Computed values

HSE06 ΔSCF on r2SCAN+rVV10 geometries predicts that an O atom (in Cl3H2HfO3Si; bonded to Si and Hf) of the adsorbed product of the step Hf-O-H* + SiCl4 → Hf-O-SiCl3* + HCl (earlier: HfCl4 binds at O-H and loses Cl as HCl, then H2O replaces the grafted group's Cl with OH, releasing HCl (three times)) on SiO2(101) (α-cristobalite, single SiOH: 4.9 nm⁻²) (θ = 0.61 nm⁻²) (remark: its lab check passed, but had no case like this; the product may have lower forms) has a core-level O 1s binding energy (from the vacuum level of the adsorbate-free surface, calibrated to one measured line) of 537.32 eV and a core-level O 1s binding-energy shift (relative to the substrate's own line) of -0.64 eV.

PBEsol ΔSCF on r2SCAN+rVV10 geometries gives a surface O atom (bonded to H and Hf, and to Ga of the adsorbate; donating an H bond to O; 1.3 Å below the adsorbate-free surface's top heavy atom) beside intact adsorbed GaMe3 on amorphous HfO2 with 6.7 OH groups/nm² (θ = 0.84 nm⁻²) (remark: its lab check passed, but had no case like this; one small patch, and a learned potential made the glass) a core-level O 1s binding energy (from the vacuum level of the adsorbate-free surface, calibrated to one measured line) of 535.57 eV and a core-level O 1s binding-energy shift (relative to the substrate's own line) of 1.06 eV.

PBEsol ΔSCF on r2SCAN+rVV10 geometries predicts that an O atom (in C2H3O2; bonded to C, and to In of the surface) of reacted acetic acid (split into C2H3O2 (on In and Zn) and H (on O)) on bare, unpassivated amorphous InGaZnO4 (θ = 0.86 nm⁻²) (remark: its lab check passed, but had no case like this; one small patch, and a learned potential made the glass; other products may be lower) has a core-level O 1s binding energy (from the vacuum level of the adsorbate-free surface, calibrated to one measured line) of 537.91 eV and a core-level O 1s binding-energy shift (relative to the substrate's own line) of 1.83 eV.

PBEsol ΔSCF on r2SCAN+rVV10 geometries predicts that a surface O atom (bonded to H and 2 Al, and to Al of the adsorbate; donating 2 H bonds to O; 0.2 Å above the adsorbate-free surface's top heavy atom) beside intact adsorbed AlMe3 on hydroxylated alpha-phase Al2O3 (0001) with 15.3 × 10¹⁴ bridging OH groups per cm² (θ = 0.73 nm⁻²) (remark: its lab check passed, but had no case like this) has a core-level O 1s binding energy (from the vacuum level of the adsorbate-free surface, calibrated to one measured line) of 536.34 eV and a core-level O 1s binding-energy shift (relative to the substrate's own line) of 2.00 eV.

RPBE ΔSCF on r2SCAN+rVV10 geometries predicts that a surface O atom (bonded to 3 Mo, and to Ga of the adsorbate; 0.2 Å above the adsorbate-free surface's top heavy atom; one of 2 alike) beside reacted GaMe3 (split into C2H6Ga (on O) and CH3 (on Mo)) on p(2×1)-O/Mo(110) (0.5 ML, threefold hollow) (θ = 0.89 nm⁻²) (remark: its lab check passed, but had no case like this; other products may be lower) has a core-level O 1s binding energy (from the Fermi level, calibrated to one measured line) of 530.69 eV.

PBEsol ΔSCF on r2SCAN geometries predicts that an O atom (bonded to 3 Hf at 2.04 to 2.27 Å; 3.5 Å into the amorphous HfO2 from the electrode's outer plane) in a stack of amorphous HfO2 between W(110) electrodes (remark: atoms' shifts narrowly missed their lab check; one small model of the interface; the stack has a lower, rebuilt form; the oxide's binding energies are probably too high) has a core-level O 1s binding energy (from the Fermi level, calibrated to one measured line) of 531.04 eV.

HSE06 ΔSCF on r2SCAN+rVV10 geometries predicts that an O atom (bonded to C, and to Si of the surface) of intact adsorbed acetylacetone (enol) on bare Si(100), with buckled dimers (p(2×2)) (coverage 0.85 per nm²) (remark: at best metastable, as a reacted form is lower) has a core-level O 1s binding energy (from the vacuum level of the adsorbate-free surface, calibrated to one measured line) of 536.87 eV.

r2SCAN ΔSCF on r2SCAN+rVV10 geometries predicts that a surface O atom (bonded to Ru, and to Si of the adsorbate; 0.9 Å above the adsorbate-free surface's top heavy atom) beside reacted SiI4 (split into ISi (on O and Ru) and 3 × I (on Ru)) on (0001) face of ruthenium with 25% of its hcp hollows filled by oxygen in a 2×2 superstructure (θ = 0.99 nm⁻²) (remark: its lab check passed, but had no case like this; other products may be lower) has a core-level O 1s binding energy (from the Fermi level, calibrated to one measured line) of 529.34 eV.

PBEsol ΔSCF on r2SCAN+rVV10 geometries gives an O atom (bonded to H and C, and to Ni of the surface) of intact adsorbed EtCOOH on bare NiSi(010), in the setting Pnma, whose b is the shortest axis (coverage 0.89 per nm²) (remark: its lab check passed, but had no case like this; the thin slab distorts; the surface is metastable, as it has a lower form; at best metastable, as a reacted form is lower; a bond of the surface opens) a core-level O 1s binding energy (from the Fermi level, calibrated to one measured line) of 532.42 eV.

r2SCAN ΔSCF predicts that an O atom (bonded to 2 Ta at 2.01 to 2.09 Å and 1 Hf at 2.14 Å; 1.7 Å into the amorphous HfO2 from the electrode's outer plane) in a stack of amorphous HfO2 sandwiched between TaN(001) electrodes with 4.8 additional O atoms/nm² (remark: atoms' shifts narrowly missed their lab check; one small model of the interface; the stack has a lower, rebuilt form; the oxide's binding energies are probably too high) has a core-level O 1s binding energy (from the Fermi level, calibrated to one measured line) of 530.65 eV.

HSE06 ΔSCF on r2SCAN+rVV10 geometries predicts that an O atom (bonded to Ru; accepting 2 H bonds from N) of intact adsorbed RuO4 on amorphous Si3N4 with areal densities of 4.3 × 10¹⁴ NH2/cm² and 4.3 × 10¹⁴ NH/cm² (θ = 0.86 nm⁻²) (remark: its lab check passed, but had no case like this; one small patch, and a learned potential made the glass; the surface is metastable, as it has a lower form; a bond of the surface opens; less sure, as electrons probably drifted into a level that the hole pulls down) has a core-level O 1s binding energy (from the vacuum level of the adsorbate-free surface, calibrated to one measured line) of 534.78 eV.

HSE06 ΔSCF on r2SCAN+rVV10 geometries predicts that an O atom (bonded to C, and to Mg of the surface; O-C 1.16 Å, O-surface Mg 2.35 Å; one of 2 alike) of intact adsorbed W(CO)6 on bare MgO(100) (coverage 0.71 per nm²) (remark: its lab check passed, but had no case like this) has a core-level O 1s binding energy (from the vacuum level of the adsorbate-free surface, calibrated to one measured line) of 537.34 eV and a core-level O 1s binding-energy shift (relative to the substrate's own line) of 3.64 eV.

HSE06 ΔSCF on r2SCAN+rVV10 geometries gives a surface O atom (bonded to H and Zr; accepting 2 H bonds from O; 0.3 Å below the surface's top heavy atom; one of 3 alike) of hydroxylated monoclinic ZrO2(-111), with 2.3 terminal OH, 2.3 bridging OH and 2.3 H2O per nm² (remark: its lab check passed, but had no case like this) a core-level O 1s binding energy (from the vacuum level, calibrated to one measured line) of 535.82 eV and a core-level O 1s binding-energy shift (relative to the substrate's own line) of 1.32 eV.